First-principles data

At the rev-vdW-DF2 level, an ordered monolayer of the alkene C14H28 (C-H* + R-CH=CH2 → C-CH2CH2R*, R = dodecyl) on diamond(111) with complete H termination of the top C atoms, one H each (4.56 molecules per nm², 1 per cell) (remark: this kind of calculation missed its lab check; such tilts were far too large) shows a chain tilt angle from the surface normal of 38 °.